Simulation summary

CaH2F4 (Fddd); r²SCAN; shear sound speed (polycrystalline): 3.094 km/s; Debye temperature (elastic): 470.7 K